DFT results

amorphous InGaZnO4 of low density (5.53 g/cm³), O atom (bonded to 2 In and 1 Zn at 1.86 to 2.15 Å), defect-free, quenched sample 5; LAK on r2SCAN geometries (remark: such values missed their lab check; a learned potential made the glass); ¹⁷O QCC (C_Q) 4.46 MHz